DFT results

v2-sregTM run on VZr₂CN₂ (space group P3m1, no. 156), molybdenum dopant on a vanadium site (Mo_V), 1/4 substitution finished: density of states within about 0.4 eV of the Fermi level = 0.431 states/eV per atom
vdW-DF-C09 run on Ni₅Ir₅La₂ (space group Pmmm, no. 47) finished: density of states within about 0.4 eV of the Fermi level = 0.963 states/eV per atom
r²SCAN run on ordered Sn₀.₁₈₇₅Ge₀.₄₃₇₅Si₀.₃₇₅ (space group Cm, no. 8), aluminum dopant on a germanium site (Al_Ge) (site 2 of 7), 1/14 substitution finished: density of states within about 0.4 eV of the Fermi level = 0.097 states/eV per atom
LDA run on Al₁₂Mn (space group Im3̄, no. 204), cobalt dopant on an aluminum site (Co_Al), x_Co = 8.33% finished: density of states within about 0.4 eV of the Fermi level = 0.493 states/eV per atom